Computed values

Compound, Space group, System, Functional, Remark, Result
Si₇C, P4̄3m, conduction-band electrons, HSE06 with spin–orbit coupling, -, S at carrier concentration 1e+18 cm⁻³ and T = 300 K -288 uV/K; S at carrier concentration 1e+19 cm⁻³ and T = 300 K -125 uV/K; S at carrier concentration 1e+20 cm⁻³ and T = 300 K -36 uV/K
SrZr2F10, C2/c, holes, HSE06 with spin–orbit coupling, "The holes are so heavy that they may hop rather than move in bands, which the calculation assumes", S at carrier concentration 1e+18 cm⁻³ and T = 300 K 751 uV/K; S at carrier concentration 1e+19 cm⁻³ and T = 300 K 552 uV/K; S at carrier concentration 1e+20 cm⁻³ and T = 300 K 355 uV/K; S at carrier concentration 1e+21 cm⁻³ and T = 300 K 162 uV/K